DFT results

[r2SCAN meta-GGA] Sn₂IrNi (space group Pnnm): electrons per atom (filled shells, Ni 3d) = 8.9, band centre from the Fermi level (filled shells, Ni 3d) = -1.71 eV, electrons per atom (filled shells, Ir 5d) = 8.2, band centre from the Fermi level (filled shells, Ir 5d) = -2.79 eV, electrons per atom (filled shells, Sn 5s) = 1.5, band centre from the Fermi level (filled shells, Sn 5s) = -7.60 eV
[r2SCAN meta-GGA] La2Ir3AuSn4 (space group P-4m2): volume = 22.6 Å³/atom
[r2SCAN meta-GGA] YAg3F6 (space group R-3c): gap slope with pressure = -83.9 meV/GPa, theoretical gap slope with log volume = 2.34 eV, theoretical least direct gap slope with log volume = 0.65 eV, hydrostatic bulk modulus = 27.9 GPa
[r2SCAN meta-GGA] Dy5Ni2Sb (space group I4/mcm): electrons per atom (filled shells, Dy 5d) = 2.2, band centre from the Fermi level (filled shells, Dy 5d) = -1.80 eV, electrons per atom (filled shells, Ni 3d) = 8.8, band centre from the Fermi level (filled shells, Ni 3d) = -1.97 eV, electrons per atom (filled shells, Sb 5s) = 1.5, band centre from the Fermi level (filled shells, Sb 5s) = -9.92 eV
[r2SCAN meta-GGA] Y2AgIn (space group P4/mmm) (remark: metallic, and in good metals electrons carry most of the heat): bulk over shear modulus = 2.16, longitudinal sound speed = 4.08 km/s, transverse sound speed = 2.18 km/s, mean sound speed = 2.43 km/s, Debye temperature = 246 K, minimum lattice thermal conductivity = 0.54 W/(m K)
[r2SCAN meta-GGA] HfScGe₂ (space group Amm2): bulk modulus = 116 GPa
[r2SCAN+U] NbFe₂Sr₃O₉ (space group P3̄m1): plasma frequency = 1.20 eV, rms Fermi velocity = 2.91 ×10⁵ m/s, resistivity times mean free path = 108 ×10⁻¹⁶ Ω m², lowest plasma frequency = 1.01 eV, highest plasma frequency = 1.28 eV, resistivity times mean free path along best axis = 98.7 ×10⁻¹⁶ Ω m²
[r2SCAN+rVV10 shifted to the HSE06 gap] ErDySe₂Br₂ (space group Pmm2): refractive index at long wavelengths = 2.23, electronic permittivity = 4.95, refractive index at 589 nm = 2.34, birefringence at long wavelengths = 0.187, birefringence at 589 nm = 0.255, Abbe number = 14